Computed values

[DD-RSH-CAM] 2H-MoS2, P_i defect (remark: a lower state may be missing; this method missed its lab check on levels): zero phonon line (electron capture at charge 0) = 1.27 eV, relaxation energy (electron capture at charge 0) = 0.08 eV, mean phonon energy (electron capture at charge 0) = 45 meV, lower bound on the Huang Rhys factor (electron capture at charge 0) = 1.8, classical barrier to nonradiative capture (electron capture at charge 0) = 4.46 eV, emission peak if radiative (electron capture at charge 0) = 1.19 eV
[DD-RSH-CAM] macedonite (TiPbO3), W_Ti defect: zero phonon line (hole capture at charge +1) = 2.45 eV, relaxation energy (hole capture at charge +1) = 0.97 eV, mean phonon energy (hole capture at charge +1) = 88 meV, lower bound on the Huang Rhys factor (hole capture at charge +1) = 11.1, classical barrier to nonradiative capture (hole capture at charge +1) = 0.56 eV, emission peak if radiative (hole capture at charge +1) = 1.48 eV
[r2SCAN with HSE06 band edges] monoclinic HfO2, Ti_Hf defect (remark: this method missed its lab check on levels): zero phonon line (hole capture at charge -1) = 3.95 eV, relaxation energy (hole capture at charge -1) = 0.80 eV, mean phonon energy (hole capture at charge -1) = 71 meV, lower bound on the Huang Rhys factor (hole capture at charge -1) = 11.2, classical barrier to nonradiative capture (hole capture at charge -1) = 3.09 eV, emission width at 300 K (hole capture at charge -1) = 0.60 eV
[r2SCAN with HSE06 band edges] ordered Hf0.5Zr0.5O2 (P21), B_i defect, alloy with ordered site occupancies (remark: a lower state may be missing): zero phonon line (hole capture at charge +1) = 3.82 eV, relaxation energy (hole capture at charge +1) = 1.47 eV, emission width at 300 K (hole capture at charge +1) = 0.86 eV
[r2SCAN with HSE06 band edges] GeSi3 (P-4m2), interstitial Co, an ordered alloy (remark: a lower state may be missing; this method missed its lab check on levels): zero phonon line (hole capture at charge 0) = 0.77 eV, relaxation energy (hole capture at charge 0) = 0.07 eV, emission width at 300 K (hole capture at charge 0) = 0.15 eV
[r2SCAN with HSE06 band edges + a polaron self-interaction correction] ordered Ga0.125Al0.875N (Cm), Na_Ga defect, alloy with ordered site occupancies: zero phonon line (electron capture at charge -1) = 3.00 eV, relaxation energy (electron capture at charge -1) = 0.66 eV, mean phonon energy (electron capture at charge -1) = 78 meV, lower bound on the Huang Rhys factor (electron capture at charge -1) = 8.4, classical barrier to nonradiative capture (electron capture at charge -1) = 2.07 eV, emission width at 300 K (electron capture at charge -1) = 0.56 eV
[HSE] ZrO2 (Pca21), Au on Zr's site: zero phonon line (hole capture at charge -2) = 2.93 eV, relaxation energy (hole capture at charge -2) = 1.24 eV, mean phonon energy (hole capture at charge -2) = 62 meV, lower bound on the Huang Rhys factor (hole capture at charge -2) = 20.2, classical barrier to nonradiative capture (hole capture at charge -2) = 0.57 eV, emission peak if radiative (hole capture at charge -2) = 1.68 eV
[DD-RSH-CAM] CuAu-ordered GaAlAs2 (P-4m2), W on Al's site, an ordered alloy: zero phonon line (hole capture at charge 0) = 1.18 eV, relaxation energy (hole capture at charge 0) = 0.09 eV, emission peak if radiative (hole capture at charge 0) = 1.09 eV, emission width at 300 K (hole capture at charge 0) = 0.16 eV
[DD-RSH-CAM] 4H-SiC (P63mc), Y on Si's site, on the 2a site with 4 C neighbours at a mean 1.88 Å (remark: this method missed its lab check on levels): zero phonon line (electron capture at charge 0) = 2.37 eV, relaxation energy (electron capture at charge 0) = 0.48 eV, mean phonon energy (electron capture at charge 0) = 75 meV, lower bound on the Huang Rhys factor (electron capture at charge 0) = 6.4, classical barrier to nonradiative capture (electron capture at charge 0) = 1.84 eV, emission peak if radiative (electron capture at charge 0) = 1.89 eV
[HSE] InAl7N8 (Cm), Fe on In's site, an ordered alloy (remark: this method missed its lab check on levels): zero phonon line (hole capture at charge -1) = 3.32 eV, relaxation energy (hole capture at charge -1) = 0.67 eV, mean phonon energy (hole capture at charge -1) = 87 meV, lower bound on the Huang Rhys factor (hole capture at charge -1) = 7.7, classical barrier to nonradiative capture (hole capture at charge -1) = 2.62 eV, emission peak if radiative (hole capture at charge -1) = 2.65 eV
[r2SCAN with HSE06 band edges] CaF2 (Fm-3m), As_F defect: zero phonon line (hole capture at charge +1) = 5.07 eV, relaxation energy (hole capture at charge +1) = 2.65 eV, mean phonon energy (hole capture at charge +1) = 36 meV, classical barrier to nonradiative capture (hole capture at charge +1) = 0.55 eV, emission width at 300 K (hole capture at charge +1) = 0.94 eV
[HSE] 1T-HfS2 (P-3m1), C_i defect (remark: a lower state may be missing; a charge may not be stable; this method missed its lab check on levels): zero phonon line (hole capture at charge -1) = 0.93 eV, relaxation energy (hole capture at charge -1) = 0.70 eV, mean phonon energy (hole capture at charge -1) = 47 meV, classical barrier to nonradiative capture (hole capture at charge -1) = 0.02 eV
[DD-RSH-CAM] tungstenite (WS2) (P63/mmc), Pb_W defect: zero phonon line (hole capture at charge -2) = 1.07 eV, relaxation energy (hole capture at charge -2) = 0.04 eV, emission peak if radiative (hole capture at charge -2) = 1.03 eV, emission width at 300 K (hole capture at charge -2) = 0.11 eV
[DD-RSH-CAM] cubic diamond (C), Hf_C defect: zero phonon line (electron capture at charge +1) = 4.86 eV, relaxation energy (electron capture at charge +1) = 0.38 eV, mean phonon energy (electron capture at charge +1) = 96 meV, lower bound on the Huang Rhys factor (electron capture at charge +1) = 4.0, classical barrier to nonradiative capture (electron capture at charge +1) = 13.12 eV, emission peak if radiative (electron capture at charge +1) = 4.48 eV
[r2SCAN with HSE06 band edges] cubic TiSrO3, Ge_Sr defect: zero phonon line (electron capture at charge +1) = 1.75 eV, relaxation energy (electron capture at charge +1) = 1.53 eV, mean phonon energy (electron capture at charge +1) = 49 meV, lower bound on the Huang Rhys factor (electron capture at charge +1) = 31.0, classical barrier to nonradiative capture (electron capture at charge +1) = 0.01 eV
[DD-RSH-CAM] α-BeO, P_Be defect (remark: a charge may not be stable): zero phonon line (hole capture at charge 0) = 7.28 eV, relaxation energy (hole capture at charge 0) = 2.71 eV, mean phonon energy (hole capture at charge 0) = 68 meV, lower bound on the Huang Rhys factor (hole capture at charge 0) = 40.0, classical barrier to nonradiative capture (hole capture at charge 0) = 1.93 eV, emission peak if radiative (hole capture at charge 0) = 4.58 eV